AsH3 adsorbed on hydroxylated wurtzite ZnO(10-10), with 3.0 terminal OH, 3.0 bridging OH and 3.0 H2O per nm², coverage 0.75 per nm², intact by r²SCAN+rVV10 => shortest nonbonded distance from adsorbate As to surface Zn 3.60 Å, largest change in As-H bond length on adsorption -0.005 Å